Formula	Space group	Functional	Formation energy [eV/atom]	measured
magnetoplumbite-type Fe$_{12}$SrO$_{19}$	-	DFT-PBEsol	-1.42	-
rock-salt YN	Fm-3m	optB86b-vdW	-1.94	formation enthalpy -71.5 kcal/mol (fcc, 298 K)
TiAg$_{2}$Cs$_{2}$S$_{4}$	P4$_{2}$/mcm	DFT-HSE06	-1.13	-
Ru$_{4}$PrP$_{12}$	Im-3	vdW-DF2	-0.49	-
orthorhombic LuFeO3	Pnma	rev-vdW-DF2	-2.56	-
rock-salt TiC	Fm-3m	DFT-HSE06	-0.97	formation enthalpy -184.5 kJ/mol (298 K)
LuPrSe$_{3}$	Cmcm	r2SCAN+rVV10	-2.18	-
rutile CrO2	P42/mnm	r2SCAN+U	-2.08	formation enthalpy -2.1 eV/atom (298 K)